First-principles data

Compound  Space group  Theory  Compression modulus [GPa]
Al2MgGeN4  #31  r2SCAN meta-GGA  187
Al2Cu2NdCa3O10  #4  r2SCAN meta-GGA  134
BiSr2RbO5  #71  r2SCAN meta-GGA  87
Li3Mg2CdBi3  Imm2  r²SCAN+rVV10  36
Be2TeSe  I-42d  r2SCAN meta-GGA  68
Nb2TaN4  #139  DFT (PBEsol)  305
TiZnN2  #115  r2SCAN meta-GGA  176
MoBO4  I41/amd  r²SCAN+U  258